Calculated properties

Q: What does hybrid DFT (HSE06) give for a (101) slab of Zr3Pd4Bi2Sb2 (I-42m) (outermost layer Bi, subsurface Pd, from the bulk band edges)?
A: The electron affinity is 4.0 eV.

Q: What does hybrid DFT (HSE06) give for a vacancy on the O sublattice (V_O) in MgS2O7 (P-1) (2i site at (0.22, 0.52, 0.86)) (remark: From another starting structure this defect rearranged the whole cell, so a lower form exists, its energies are upper limits, and its levels may be wrong)?
A: The trap level E_t − E_v (−2/−1) is 5.79 eV and the trap depth E_c − E_t (−2/−1) is 2.07 eV.

Task: estimate the r2SCAN with HSE06 band edges result for Cu vacancy in CuZnGaSe3 (Cm).
Answer: trap level E_t − E_v (−1/0) 0.04 eV and trap depth E_c − E_t (−1/0) 1.15 eV

Task: estimate the r2SCAN with HSE06 band edges result for O vacancy in cubic antiperovskite Ca3GeO (Pm-3m) (in the growth that favours it most) (remark: further charges may be stable).
Answer: formation energy with the Fermi level at midgap 0.89 eV

Task: estimate the r2SCAN+rVV10 with HSE06 band edges result for Sm on Zn's site in Zn2Sn2As3P (C2) (remark: 4f levels left out).
Answer: trap level E_t − E_v (0/+1) 0.96 eV and trap depth E_c − E_t (0/+1) 0.00 eV

Task: estimate the DFT (r2SCAN) result for a (100) slab of La3Au4Ge4 (Immm) (outermost layer La3Au4Ge4, subsurface La3Au4Ge4).
Answer: surface formation energy 1.2 J m⁻²

Q: What does DFT (r2SCAN) give for the Ti–vacancy complex (Ti_Si–V_C) in 4H-SiC?
A: The binding energy E_b for (Ti_Si-V_C)^•• from Ti_Si^× + V_C^•• (positive means attraction) is 0.78 eV, the binding energy E_b for (Ti_Si-V_C)^• from Ti_Si^× + V_C^• (positive means attraction) is 1.50 eV, the binding energy E_b for (Ti_Si-V_C)^× from Ti_Si^× + V_C^× (positive means attraction) is 1.95 eV, the binding energy E_b for (Ti_Si-V_C)′ from Ti_Si^× + V_C′ (positive means attraction) is 2.64 eV and the binding energy E_b for (Ti_Si-V_C)′′ from Ti_Si^× + V_C′′ (positive means attraction) is 2.89 eV.

Task: estimate the r2SCAN+rVV10 with HSE06 band edges result for Rb vacancy in Rb3Tl2I5 (C2/m) (site 4i at 0.2 0 0.8) (remark: further charges may be stable).
Answer: trap level E_t − E_v (−1/0) 0.85 eV and trap depth E_c − E_t (−1/0) 2.95 eV